CuZnInSe3 (space group Cm)
functional: LDA
ΔHf: -0.5 eV/atom

Mg5Se2STe2 (space group Cm)
functional: PBEsol+D3(BJ)
volume: 28 Å^3/atom